DFT results

otherwise clean Ge(111)-(2×2) with adatoms, reaction Br* + H* → HBr(g) (recombinative desorption) at an adatom and the nearest rest atom (Ge-Br and Sn-H), 1.66 nm² simulation cell by r2SCAN+rVV10 → transition-state interatomic distance of the Br–H bond made in the reaction 1.69 Å, transition-state interatomic distance of the Sn–H bond broken in the reaction 2.02 Å, transition-state interatomic distance of the Ge–Br bond broken in the reaction 2.91 Å, νi(TS), lower bound 163 cm⁻¹